First-principles data

HSE06 run on rhombohedral F6 Pb1 Zn1 [R-3, rhombohedral] finished: computed minimum direct band gap = 4.13 eV